Calculated properties

CuSe2 [P63/mmc], (10-10) surface, 9.8 Å film by r2SCAN meta-GGA -> density of states within about 0.2 eV of the Fermi level 0.543 states/eV per atom
TaAuAg [No. 129], (110) slab, 8.1 Å film by HSE06 hybrid DFT -> density of states within about 0.2 eV of the Fermi level 0.532 states/eV per atom
K$_{2}$N$_{2}$F [No. 12] by r2SCAN meta-GGA -> density of states within about 0.2 eV of the Fermi level 0.455 states/eV per atom
Au$_{4}$Si [No. 20], (110) slab, 14.0 Å film by r2SCAN meta-GGA (remark: doubtful) -> density of states within about 0.2 eV of the Fermi level 0.162 states/eV per atom